Calculated properties

HSE06 hybrid DFT run on CdAl2O4 in Imma finished: ρ = 5.195 g/cm^3, average nearest-neighbor distance = 1.881 Å, a-axis length = 5.795 Å, unit-cell parameter b = 6.036 Å, unit cell dimension c = 8.421 Å, mean distance between the Al site and its first-shell neighbors = 1.924 Å
DFT (PBEsol) run on RuFeO3 in R3c finished: ρ = 6.980 g/cm^3, average nearest-neighbor distance = 1.944 Å, a-axis length = 4.826 Å, unit cell dimension c = 14.50 Å, mean Ru-site bond distance (CN = 6) = 2.021 Å